With r2SCAN+rVV10//rev-vdW-DF2, we obtain for RhCl(CO) adsorbed on Rh(211) precovered with 5.6 CO per nm² (1.07 nm² cell) (remark: the same calculation in rev-vdW-DF2 missed its lab check on clean surfaces; an adsorbed state may be short-lived; the slab's lower magnetic state isn't used) a formation energy (against Rh(s), CH4(g), H2O(g), HCl(g) and H2(g)) of 0.19 eV and a change in adsorption energy from the clean surface (positive if weaker) of 0.73 eV.
With r2SCAN, we obtain for one N atom replacing one O atom in amorphous In-Ga-Zn oxide (In:Ga:Zn atomic ratio 1:2:1) (Fermi level at the conduction band edge, reference states ½N2 and ½O2, oxygen site with original nearest neighbors Ga (1.86 Å) and In (2.06, 2.16 Å)) (remark: a learned potential made the glass; not checked against measurements, and a related check on crystals missed; one site in one model; may include the glass's own relaxation) a formation energy (charge +1) of 5.51 eV and a formation energy (charge -1) of 4.13 eV.
With HSE06, we obtain for amorphous InGaZnO4 (quenching rate = 3 K/ps) with one O atom replaced by F (O site coordinated by one Zn (1.96 Å), one Ga (2.02 Å) and two In (2.19, 2.26 Å) in the pristine host, Fermi level at CBM, relative to ½F2 and ½O2) (remark: a learned potential made the glass; not checked against measurements; one site in one model; in a larger cell the conduction band may take its electrons) a formation energy (charge -1) of 0.52 eV.
Calculations on Ru(10-15) with adsorbed Ru(CO)2 with rev-vdW-DF2 (remark: this method missed its lab check) yield a formation energy (against Ru(s), CH4(g), H2O(g) and H2(g)) of 1.87 eV.
With RPBE//rev-vdW-DF2, we obtain for cyclo[CCHCHCHCH] adsorbed on Co/Si-terminated CoSi2(110) (remark: the same calculation in rev-vdW-DF2 missed its lab check) a formation energy (against CH4(g) and H2(g)) of 7.01 eV.
With rev-vdW-DF2, we obtain for WF2 adsorbed on the Si-terminated (112) surface of tetragonal WSi2 (remark: this method missed its lab check; some starts fell apart, so it may be short-lived) a formation energy (against W(s), HF(g) and H2(g)) of -1.27 eV.
With optB88-vdW//rev-vdW-DF2, we obtain for Mo(cyclo[C(CH2)CHCHCHCHCH]) adsorbed on Mo(110) (remark: the same calculation in rev-vdW-DF2 missed its lab check) a formation energy (against Mo(s), CH4(g) and H2(g)) of 5.54 eV.
Calculations on BBB adsorbed on Si-terminated tetragonal MoSi2(112) with rev-vdW-DF2 (remark: this method missed its lab check) yield a formation energy (against BH3(g) and H2(g)) of -1.93 eV.